First-principles data

At the collision-limit rate theory on PBE0-D3(BJ)//ωB97X-D3(BJ) level, the gas-phase protolysis Al(CH3O)2F + CH3OH → Al(CH3O)3 + HF (remark: the same calculation in ωB97M-V missed its lab check on rates; no saddle was found, and the real rate may be far lower) shows a base-10 logarithm of an upper limit to the limiting high-pressure rate constant k_∞ in cm³ molecule⁻¹ s⁻¹ at 100 °C of -17.3, a base-10 logarithm of an upper limit to the limiting high-pressure rate constant k_∞ in cm³ molecule⁻¹ s⁻¹ at 200 °C of -15.9, a base-10 logarithm of an upper limit to the limiting high-pressure rate constant k_∞ in cm³ molecule⁻¹ s⁻¹ at 300 °C of -15.0 and a base-10 logarithm of an upper limit to the limiting high-pressure rate constant k_∞ in cm³ molecule⁻¹ s⁻¹ at 400 °C of -14.4.
At the collision-limit rate theory on r2SCAN-D4//ωB97X-D3(BJ) level, the protolytic cleavage of a ligand from ScBr3 by CH3CH(CH3)OH yielding Sc(CH3CH(CH3)O)Br2 and HBr in the gas phase (remark: the same calculation in ωB97M-V missed its lab check on rates; no saddle was found, and the real rate may be far lower; the pair may be trapped as a complex) shows a base-10 logarithm of an upper limit to the limiting high-pressure rate constant k_∞ in cm³ molecule⁻¹ s⁻¹ at 100 °C of -11.0, a base-10 logarithm of an upper limit to the limiting high-pressure rate constant k_∞ in cm³ molecule⁻¹ s⁻¹ at 200 °C of -10.8, a base-10 logarithm of an upper limit to the limiting high-pressure rate constant k_∞ in cm³ molecule⁻¹ s⁻¹ at 300 °C of -10.7 and a base-10 logarithm of an upper limit to the limiting high-pressure rate constant k_∞ in cm³ molecule⁻¹ s⁻¹ at 400 °C of -10.6.